monoclinic ZrO2 in P21/c, C on O's site next to Sr on Zr's site, charge -1, spin 1/2, on the O site with 3 Zr at a mean 2.09 Å, about C1 symmetry, nucleus: Zr with 7 O at 2.05 to 2.27 Å, 3.13 Å from the atom with the most spin by PBEsol on HSE06 geometries (remark: the isotropic part is numerically unsure by about 3 MHz; the isotropic part lacks core polarization) => isotropic ⁹¹Zr hyperfine coupling a -18.1 MHz